DFT results

With PBEsol, we obtain for Hg3 Mg1 S1 Te3 (space group Amm2) a formation energy from the elements of -0.3 eV atom⁻¹. With EAM (force field), we obtain for Co1 Ni9 Pt2 (space group P4/mmm) a min. optical phonon freq. at Γ (imag. as negative) of 79.19 cm^-1. With PBEsol, we obtain for Al2 Cu1 Ga1 Mn2 (space group I4/mmm) a formation energy from the elements of -0.2 eV atom⁻¹. With v2-sregTM, we obtain for MnB4 (space group Immm) a mean density of states in a window of roughly ±0.2 eV centred on EF of 0.117 states/eV per atom, a spin polarisation near the Fermi level of -21.52 % and a maximum site-projected spin moment of 0.620 Bohr magnetons. Calculations on Pb4 Se2 Sn1 Te3 (space group R-3m) (+2.25% (0001) biaxial strain) with r2SCAN yield a volume per atom of 33 Å³/atom. With PET-OMat-S (machine-learned potential), we obtain for cubic perovskite SrFeO3 (space group Pm-3m) (-1% biaxial strain in the (001) plane) an E(ε) − E(0) of 2.081 meV/atom and an average in-plane stress (tensile positive) of -2.818 GPa. Calculations on Co3In2 (space group P4/mmm) with PBEsol yield a formation energy from the elements of 0.1 eV atom⁻¹. Calculations on CF2OS (space group P21/c) with rVV10 yield a theoretical smallest valence-to-conduction band gap at the same k-point of 2.957 eV. Calculations on Cd1 Pb6 Se8 Sn1 (space group P2/m) (-1.5% uniaxial strain parallel to [100]) with BEEF-vdW yield an E(ε) − E(0) of 1.076 meV/atom and a uniaxial normal stress (compression negative) of -0.740 GPa. With M06-HF, we obtain for Ag3 Cu1 Hg2 S8 Si2 (space group P1) (at 1.5 GPa) a theoretical energy gap of 7.1 eV. With PET-OMat-S+D3(BJ) (machine-learned potential), we obtain for Ca2CrO3I (space group P4/nmm) (remark: without LO-TO splitting) a highest-frequency Γ mode without LO–TO splitting of 694 cm^-1. Calculations on Zn2Sc3AlO8 (space group R-3m) with r2SCAN yield a mh* (harmonic average over directions) of 1.018 m₀.